Simulation summary

Compound, Symmetry, Case, Method, Calculated electronic band gap [eV], expt.
ScPd₄ZnIn₂, Immm, -, DFT-PBEsol, 0.0, -
SrGeF, C2/m, -, GW (G0W0 from r2SCAN), 1.4, -
NaCl-type NpTe, -, -, OFR2, 0.0, -
Mg₄Ru₂AlIn, C2/m, -, DFT-PBEsol, 0.0, -
InClBr₂, P1, "atomically thin sheet, 1-layer", r2SCAN+D3(BJ), 3.8, -
RuNiCu₂(112̄0) surface, R3m, thickness t = 7.7 Å, DFT-PBEsol, 0.0, -
Sc4IrCuAuIn, P2/m, -, hybrid DFT (HSE06), 0.0, -
Zr₃RuRh₂(101̄0) surface, P3̄m1, thickness t = 15.9 Å, r2SCAN+rVV10+SOC, 0.0, -
β-TaNO, P21/c, -, HSE12, 3.5, band gap 2.5 eV
SnPt₃S₈, P2/m, -, GW (G0W0 from r2SCAN), 2.0, -
RhPt₂Sn₄(101̄1) surface, R3̄m, thickness t = 7.2 Å, hybrid DFT (HSE06), 0.0, -
Zn₂Hg₂S₃Se, Pm, -, DFT (r2SCAN), 0.6, -